Simulation summary

bare wurtzite ZnO(10-10), surface Zn atom (bonded to 3 O, and to C of the adsorbate; 0.3 Å above the adsorbate-free surface's top heavy atom) beside the adsorbed product of the step GaMe3 → GaMe2* + Me*, coverage 0.75 per nm²; r²SCAN ΔSCF on r²SCAN+rVV10 geometries (remark: its lab check passed, but had no case like this; the product may have lower forms); Zn 2p3/2 BE shift from the substrate signal -0.24 eV; Zn 2p3/2 CLS in the initial-state approximation, relative to the substrate peak -0.03 eV; final-state relaxation term in BE(Zn 2p3/2) − BE(substrate Zn 2p3/2) -0.21 eV